First-principles data

PET-MAD-S 1.6 (machine-learned potential) predicts that Ba2SrV2O8 [R-3m] (remark: doubtful: the cell and its end members may not have kept one structure) has a mixing energy relative to Ba3V2O8 and Sr3V2O8 in the R-3m structure of 15.70 meV atom⁻¹.